Task: estimate the r2SCAN, of the electrons alone, at long wavelengths result for orthorhombic magnesium silicon nitride [Pna2_1].
Answer: birefringence 0.029 and refractive index 2.018

Task: estimate the HSE06, of the electrons alone, at long wavelengths result for Bi2TiO5 [Cmc2_1].
Answer: birefringence 0.025 and refractive index 2.148

Q: What does r2SCAN, of the electrons alone, at long wavelengths give for AgZnGaS3 [Cm]?
A: The birefringence is 0.055 and the refractive index is 2.457.

Task: estimate the PBEsol+U, on the structure from r2SCAN+U, of the electrons alone, at long wavelengths result for KCu4MgV3O13 [P2_1/m].
Answer: birefringence 0.172 and refractive index 2.193

Task: estimate the r2SCAN0, of the electrons alone, at long wavelengths result for ScAlO3 perovskite [Pnma].
Answer: birefringence 0.044 and refractive index 1.926

Task: estimate the r2SCAN, of the electrons alone, at long wavelengths result for double perovskite Sr2AlTaO6 [Fm-3m].
Answer: birefringence 0.000 and refractive index 2.004

Q: What does PBE0, of the electrons alone, at long wavelengths give for cubic SrZrO3 [Pm-3m]?
A: The birefringence is 0.000 and the refractive index is 1.991.

Q: What does r2SCAN, of the electrons alone, at long wavelengths give for GeSi3O8 [P3_221]?
A: The birefringence is 0.012 and the refractive index is 1.582.

As measured, Ga2O3 (C2/m) has a refractive index of 1.88 (single crystal, at 980 nm, higher of two values).
Task: estimate the r2SCAN0, of the electrons alone, at long wavelengths result for monoclinic gallium(III) oxide.
Answer: birefringence 0.036 and refractive index 1.848

Q: What does HSE06, on the structure from r2SCAN, of the electrons alone, at long wavelengths give for Sr5V3O13 [P6_3/m]?
A: The birefringence is 0.022 and the refractive index is 1.769.

As measured, La2O3 (phase not stated) has a refractive index of 1.88 (at 525 nm, approximate, for 500-550 nm).
Task: estimate the r2SCAN, of the electrons alone, at long wavelengths result for C-type lanthana.
Answer: birefringence 0.000 and refractive index 1.998

Task: estimate the r2SCAN0, of the electrons alone, at long wavelengths result for KCaBO3 [C2/c].
Answer: birefringence 0.052 and refractive index 1.607

Q: What does r2SCAN, of the electrons alone, at long wavelengths give for RbNaO [P4/nmm]?
A: The birefringence is 0.024 and the refractive index is 1.764.

In experiments on Li2O (Fm-3m), the refractive index is 1.644 (antifluorite (C1), at 589 nm).
Task: estimate the r2SCANh, of the electrons alone, at long wavelengths result for alpha-lithium oxide.
Answer: birefringence 0.000 and refractive index 1.636

Experiment gives Al2Si2O7 (high-pressure phase) a refractive index of 1.757 (at 589 nm, mean index, synthesised above about 100 kbar, possible OH content).
Task: estimate the r2SCAN, of the electrons alone, at long wavelengths result for Al2Si2O7 [C2/c].
Answer: birefringence 0.014 and refractive index 1.646